{"compound": "Zn2GaSbN4", "space_group": "Pmn21, No. 31", "system": "gap: HSE06, wavelength: 589, thickness: 500", "method": "an independent-particle absorption spectrum (r²SCAN+D4, shifted to HSE06's gap)", "calculated height of the onset of absorption above the band gap [eV]": 0.07, "spread of the onset of absorption between polarisations [eV]": 0.21, "absorption coefficient at 589 nm [per μm]": 3.69, "limiting solar efficiency of a film 500 nm thick [%]": 23.8, "refractive index at 589 nm": 2.67, "birefringence at 589 nm": 0.153}
{"compound": "MgPtGa2", "space_group": "Cmcm, No. 63", "method": "r²SCAN", "density [g/cm³]": 8.75, "energy above competing phases [meV/atom]": -49, "cohesive energy [eV/atom]": 3.90, "states at Fermi level [per eV per atom]": 0.32}
{"compound": "B3AsO6", "space_group": "C2, No. 5", "method": "r²SCAN", "density [g/cm³]": 3.14, "energy above competing phases [meV/atom]": 8, "cohesive energy [eV/atom]": 6.06}
{"compound": "ScCo2Si", "space_group": "Fm-3m", "method": "r²SCAN", "calculated band gap [eV]": 0.00}
{"compound": "K3NiMn2O6", "space_group": "C2/m, No. 12", "method": "r²SCAN+U+rVV10", "density [g/cm³]": 4.26}
{"compound": "AgCuSe", "space_group": "P212121, No. 19", "method": "r²SCAN", "formation energy [eV per atom]": -0.10}
{"compound": "Ca2ThI6", "space_group": "P-3m1, No. 164", "method": "HSE", "calculated least direct gap [eV]": 0.83}
{"compound": "Mn2TeO6", "space_group": "P312, No. 149", "method": "r²SCAN", "formation energy [eV per atom]": -1.64}
{"compound": "Cr2VWO8", "space_group": "Imm2, No. 44", "method": "r²SCAN+U fit to orders, mean field", "mean-field Curie temperature by the fit to orders [K]": 229}
{"compound": "Ta4B2O13", "space_group": "P-1, No. 2", "method": "GGA-PBE", "magnetic moment [μB per atom]": 0.00}
{"compound": "CsAlS2", "space_group": "C2/c", "method": "GGA-PBE", "density [g/cm³]": 2.85, "cohesive energy [eV/atom]": 3.92}
{"compound": "Li7Si2O6(AsO4)", "space_group": "P21, No. 4", "method": "HSE", "calculated band gap [eV]": 6.68}
{"compound": "TlBi3O4Br4", "space_group": "Amm2, No. 38", "method": "vdW-DF3-opt2", "magnetic moment [μB per atom]": 0.00}
{"compound": "BaPb2F6", "space_group": "P3", "method": "PBE0", "volume [Å³ per atom]": 16.7}
{"compound": "MnInZrF9", "space_group": "P3m1, No. 156", "method": "r²SCAN", "largest atomic moment [μB]": 4.16, "magnetisation [T]": 0.00, "lead of parallel spins over the best other order [meV per magnetic atom]": -2}
{"compound": "SrCoF4", "space_group": "I41/a, No. 88", "method": "PBE0", "band gap by PBE0 [eV]": 6.44}